Simulation summary

We ran binary-encounter-Bethe (BEB) theory on G0W0 levels//ωB97X-D3(BJ) on gaseous SiMe3(SMe) (name: (methanethiolato)trimethylsilane) (remark: not checked against measurements) and found that its σ_ion (total, electron impact, 10 eV) is 0.255 Å², its σ_ion (total, electron impact, 12 eV) is 1.12 Å², its σ_ion (total, electron impact, 15 eV) is 3.29 Å², its σ_ion (total, electron impact, 20 eV) is 8.28 Å², its σ_ion (total, electron impact, 30 eV) is 15.0 Å² and its σ_ion (total, electron impact, 50 eV) is 19.9 Å².

When a complex of substitutional N on the O site and an interstitial F atom in alpha-quartz SiO2 [P3221] (spin state with total moment 1 μB for defect charge -1 and 0 μB for defect charge -2) is calculated with r2SCAN meta-GGA (remark: it has rearranged away from the named sites; the pair isn't bound at some charges), the mass-weighted displacement ΔQ between charge states -1 and -2 is 13.30 amu^½ Å and the peak atomic displacement for the -1/-2 charge-state pair is 2.30 Å.

When Al(acac)I adsorbed on Al/Cu-terminated η2-CuAl(001) (axes b < c < a) (acac: acetylacetonate) is calculated with RPBE//rev-vdW-DF2 (remark: the same calculation in rev-vdW-DF2 missed its lab check), the formation energy referenced to solid Al and gas-phase CH4, H2O, HI and H2 is 2.88 eV.

We ran r2SCAN meta-GGA on a complex of substitutional B on the Si site and antisite O on the N sublattice in sinoite (Si2N2O) (charge 0, C1 symmetry, atom: the defect's O, with 2 Si as neighbours) and found that its highest single-atom vibrational wavenumber with all other atoms frozen is 880 cm^-1, its second-highest vibrational wavenumber from the single-atom partial Hessian (all other atoms frozen) is 549 cm^-1 and its lowest principal Einstein frequency of the atom with the rest of the lattice held fixed is 342 cm^-1.

We ran RPBE//r²SCAN+rVV10 on the removal of one surface atom as GeCl2(g) on Ge(111), with one H on each top Ge atom, after adsorbing 2.4 HCl per nm² (1.25 nm² cell) (remark: not checked against measurements; a rebuilt layer, which a real surface needn't reach; an upper bound) and found that its ΔE_rem (minimum over sites found, any ligands supplied by the surface) is 1.43 eV.

We ran r2SCAN meta-GGA on a complex of substitutional O on the P site and substitutional O on the P site in zinc-blende GaP (charge -2, C1 symmetry, local vibrational mode: the 3rd highest of 5, shared by the defect's O and O) (remark: the cell may be too small) and found that its harmonic vibrational frequency is 462 cm^-1, its ω_harm (64-site cell, 1 k-point) is 467 cm^-1 and its ω_harm (¹⁸O substituted for ¹⁶O at both defect O atoms) is 439 cm^-1.

We ran RPBE//rev-vdW-DF2 on the decomposition of SiH3CH3* to CH3* + SiH3* on Cl-covered Co/Si-terminated CoSi(100) at 8.5 Cl/nm² (slab area 1.17 × 10⁻¹⁴ cm² per cell) (remark: not checked against measurements; the surface itself rearranges) and found that its reaction energy with each species adsorbed separately is 2.58 eV.

When interstitial H near the interface of HfO2 on Ge(001) (0.2 Å into the amorphous HfO2 from interface 1, the upper (001) face of Ge against HfO2, bonded to 1 O at charge +1, bonded to 1 O at charge -1) is calculated with HSE06 hybrid DFT (remark: one site in one model; one charge is only metastable; includes a wider rearrangement of the stack; the H stays a proton, with its electrons on the stack's own atoms; its depth differs with its charge; this method missed its lab check; includes rebonding), the energy level above the valence band of germanium for a vertical change of charge state from 0 to +1 is 0.09 eV, the Franck-Condon relaxation energy in charge state +1 after the vertical transition from 0 is 0.72 eV and the mass-weighted displacement ΔQ between charge states +1 and 0 is 33.5 amu^½ Å.

When an ordered monolayer of the phosphonic acid C6H7O3P (R-PO(OH)2 → RPO3H* + H*, R = phenyl, H* on a surface anion) on unpassivated (110) face of rutile-structured GeO2 (coverage 4.2 molecules nm⁻², 3 per surface cell) is calculated with rev-vdW-DF2 (remark: sensitive to the slab's thickness; not every molecule is bonded to the surface; protons moved, so the layer isn't quite the equation's product), the mean number of adsorbate–substrate bonds is 1.33 per molecule and the average O–Ge bond length (molecule–surface) is 1.98 Å.

When Sc at a Σ = 7 (321)[-111] symmetric tilt boundary in BCC Mo (0.93 nm² per solute atom) is calculated with r2SCAN meta-GGA (remark: not checked against measurements), the segregation energy to the free surface, referenced to a substitutional solute in bulk Mo, without solute migration to another surface site after cleavage (negative favours segregation) is -1.02 eV.

We ran HSE06 hybrid DFT on a Si-site vacancy close to the interface of a Hf0.5Zr0.5O2/SiO2 bilayer on Si(001) (Si side of interface 1 (upper Si(001) face adjoining SiO2), depth 1.7 Å, site with 4 Si neighbors) (remark: one site in one model; a nearby site is lower; a lower state of another sort isn't counted; the defect moves or rebonds away from this site; includes a wider rearrangement of the stack; this method missed its lab check) and found that its effective electron correlation energy, U_eff, of the defect in charge state +1 is -0.11 eV and its effective electron correlation energy, U_eff, of the defect in charge state 0 is 1.48 eV.

We ran HISS on an O vacancy in amorphous Ga-Zn oxide (Ga:Zn = 5:1) (174-atom sample no. 5, Fermi level at the conduction band minimum, against ½O2) (remark: a learned potential made the glass; not checked against measurements; corrected for the glass's own relaxation) and found that its E_f + E_m (lowest formation energy, long-range migration barrier), q = +2 is 5.75 eV.

When Ga_1 on Ni(111) is calculated with transition-state theory on RPBE (remark: the same calculation in r2SCAN+rVV10 missed its lab check on barriers; only a scale, as the barrier is under 3 kT), the per-path rate constant for hopping in the lowest-barrier direction at 25 °C is 1.7e+11 s⁻¹, the per-path rate constant for hopping in the lowest-barrier direction at 100 °C is 2.6e+11 s⁻¹, the per-path rate constant for hopping in the lowest-barrier direction at 250 °C is 4.2e+11 s⁻¹ and the per-path rate constant for hopping in the lowest-barrier direction at 400 °C is 5.6e+11 s⁻¹.

When Ru on Sn's site in rutile SnO2 [P42/mnm] (net spin 3 μB at charge +1 and 2 μB at charge 0) is calculated with r2SCAN meta-GGA, the mass-weighted displacement ΔQ between charge states +1 and 0 is 1.37 amu^½ Å and the peak atomic displacement for the +1/0 charge-state pair is 0.06 Å.

We ran r²SCAN+rVV10 on polar orthorhombic (Pca21) HfO2 with Se on 1.56% of the anion sites (stress-free, Hf32O63Se cell) and found that its effective coordination number of hafnium is 6.7, its d_mean(Hf), bond length is 2.137 Å, its effective coordination number of oxygen is 3.4, its d_mean(O), bond length is 2.135 Å, its effective coordination number of selenium is 3.4 and its d_mean(Se), bond length is 2.505 Å.

We ran optB86b-vdW on r²SCAN geometries on Be migration by the vacancy mechanism in Rh [Fm-3m] (on Rh's site, paired with a vacancy of Rh) (remark: the same calculation in r2SCAN missed its lab check on differences between solutes) and found that its activation energy of diffusion with equilibrium vacancies is 3.21 eV and its Q at fixed vacancy concentration is 1.17 eV.

We ran ωB97X-D3(BJ) on the reactant complex of the gas-phase protolysis InF3 + HN(CH3)2 → In(N(CH3)2)F2 + HF (singlet) and found that its r(H–F) for the bond made in the reaction is 3.35 Å and its H-F MBO (bond formed on reaction) is 0.00.

When SiCl4 adsorbed on Si-terminated PtSi(011) (axes b < a < c) precovered with 3.8 CH3 per nm² (1.58 nm² cell) is calculated with RPBE//rev-vdW-DF2 (remark: the same calculation in rev-vdW-DF2 missed its lab check on clean surfaces), the surface binding energy of the adsorbate, E_b (negative if bound) is 0.32 eV and the change in E_ads with respect to the pristine surface (positive = less strongly bound) is 0.07 eV.

We ran r2SCAN meta-GGA on B on Si's site next to Sc on Si's site in 4H-SiC [P63mc] (4H polytype, charge 0, C1 symmetry, local vibrational mode: the 3rd highest of 3, mostly of atoms other than the defect's B, in a phonon gap) (remark: its lab check passed, but had no case like this) and found that its change in harmonic wavenumber when the defect's boron-11 atom is replaced by boron-10 is 1.1 cm^-1 and its harmonic wavenumber shift on replacing ¹²C with ¹³C at a neighboring site 1.84 Å from the defect B atom is -10.8 cm^-1.

We ran r²SCAN+rVV10 on initially clean Nb(110) after adsorption of 1.1 H atoms per nm² (periodic surface cell, 0.92 nm² in area) and found that its q_H from Bader charge analysis, averaged over added H with 3 Nb in the first coordination shell is -0.61 e and its ⟨d(H–Nb)⟩ for added H bonded to 3 Nb is 2.041 Å.

When a •C≡Si3 center with F added close to the interface of SiO2 with (11-20)-oriented 4H-SiC (d = 0.9 Å into 4H-SiC from interface 2) is calculated with HISS (remark: one site in one model; the site was built around H, so may be tight; a lower structure may be missing; the passivant doesn't stay bonded at the defect; the defect moves or rebonds away from this site; its rebonding leaves an atom further out short of a bond; its depth differs with its charge; not checked against measurements), the binding energy with respect to free atomic fluorine for a Fermi level at the 4H-SiC conduction-band edge (positive means favourable) is 3.74 eV.

When substitutional C on the La site in A-type La2O3 (μ_tot(q = -2) = 1 μB, μ_tot(q = -3) = 2 μB, q = -3 in a metastable atomic configuration) is calculated with HSE06 hybrid DFT (remark: it has rearranged away from the named sites; one charge is never the lowest (negative U); the same atoms are lower as another defect; such energies were too low in their lab check), the vertical excitation energy from the defect level to the CBM, initial charge state -3 is 1.33 eV.

When the aqueous Si-Si bond oxidation reaction Si(OH)3-SiH(SiH3)2 + H2O2 (cluster model of silicon) (1 M etchant, +3 explicit H2O, multi-step oxidation) is calculated with ωB97M-V/SMD//B3LYP-D4 (remark: this method missed its lab check; in ωB97M-V/SMD it lies below a neighboring minimum, so is no barrier from that side), the activation free energy ΔG‡ from the isolated reactants to TS1 at 25 °C (H transfer with formation of the Si-O bond) is 73.1 kJ/mol.

When wurtzite ZnO with Na on 25% of the cation sites and Al on 25% of the cation sites (stress-free, one quasi-random Zn24Na12Al12O48 cell) is calculated with HSE06 hybrid DFT (remark: not checked against measurements), the k_t² is 14.5 %.